## K₃Al₂(PO₄)₃ [Pna2₁]
r2SCAN shifted to the HSE06 gap results
refractive index n (λ → ∞): 1.49
ε_inf: 2.23
refractive index at a wavelength of 589 nm: 1.50
birefringence Δn at long wavelengths: 0.005
589 nm birefringence: 0.005
Abbe coefficient: 83

## AcAuGe [P6₃/mmc]
r2SCAN meta-GGA results
DOS(E_F) (with SOC): 0.21 per eV per atom

## Na2AlCrF8 [Cmmm]
r2SCAN+U results
a-axis hole mass m_h,a: 33 m₀

## Ba₃ZrRuO₇ [I4mm]
r2SCAN meta-GGA results
g(E_F): 0.14 per eV per atom

## Ca₂Pt₂In₃Ga [Cm]
r2SCAN meta-GGA results
remark: metallic, and in good metals electrons carry most of the heat
B/G ratio: 2.23
longitudinal wave velocity: 3.76 km s⁻¹
shear wave velocity: 1.99 km s⁻¹
Debye velocity: 2.23 km s⁻¹
Θ_D: 237 K
minimum phonon thermal conductivity: 0.55 W/m-K

## TlVBr₄ [C2/m]
r2SCAN+U+rVV10 results
theoretical smallest direct band-gap energy E_g,dir: 0.87 eV
theoretical energy gap including spin-orbit interaction: 0.78 eV

## Y₆ZnGe₂S₁₄ [P3]
r2SCAN meta-GGA results
average Bader volume of Y: 14.5 Å^3
average Bader volume of Zn: 10.9 Å^3
average Bader volume of Ge: 11.8 Å^3
average Bader volume of S: 26.1 Å^3

## YPdAuSn [F4̄3m]
r2SCAN meta-GGA results
Y 4d orbital occupancy per atom: 2.2
mean energy of the filled yttrium 4d states measured from the Fermi level: -2.98 eV
Pd 4d orbital occupancy per atom: 9.4
mean energy of the filled palladium 4d states measured from the Fermi level: -2.91 eV
Au 5d orbital occupancy per atom: 9.6
mean energy of the filled gold 5d states measured from the Fermi level: -5.15 eV

## CsAgSnCl₆ [P312]
HSE06 hybrid DFT results
theoretical smallest direct band-gap energy E_g,dir: 3.30 eV
theoretical energy gap including spin-orbit interaction: 3.27 eV
theoretical minimum direct band gap with spin-orbit coupling: 3.27 eV

## Ce₃UO₈ [R3̄m]
r2SCAN+U results
450 nm reflectance: 26 %
550 nm reflectance: 20 %
633 nm reflectance: 18 %
650 nm reflectance: 18 %

## Ga3Bi2 [R-3c]
r2SCAN+rVV10 results
optical dielectric constant (real part, 633 nm): -5.6
optical dielectric constant (imaginary part, 633 nm): 35

## La₂Rh₄GaSn₃ [P4̄m2]
r2SCAN meta-GGA results
Sn 5p orbital occupancy per atom: 2.6
mean energy of the filled tin 5p states measured from the Fermi level: -3.05 eV